Calculated properties

Y2ZrInO (space group P4/mmm), neutral Zr-on-Y antisite, 30-atom cell, from the pure elements by OFR2 (remark: doubtful: it includes the strain energy of another functional's geometry) → formation energy 0.59 eV